TaZrW2C4 (P2/m) by r2SCAN => elastic Debye temperature 605.3 K
NiCu2Al4 (Cmmm) by PBEsol => elastic Debye temperature 543.7 K
TiFe2Si3 (Cmmm) by LDA => elastic Debye temperature 581.9 K
TiGaH6 (R-3m) by r2SCAN => elastic Debye temperature 687.3 K
BeMg3Se2Te2 (Pmm2) by PBEsol => elastic Debye temperature 228.6 K
MgB2GeO6 (R-3) by PBEsol => elastic Debye temperature 795.2 K
OsIn3 (P42/mnm) by PBEsol => elastic Debye temperature 287.1 K
NbNi3 (R-3m) by SevenNet-0 (machine-learned potential) => elastic Debye temperature 340.0 K